Computed values

crystal  symmetry  method  result
V3Fe3Sn4  P1  r2SCAN  magnetization M 0.19 Bohr magnetons per atom
Na2CoO3  Cmc2_1  r2SCAN  shear modulus 23 GPa; tensile modulus 60 GPa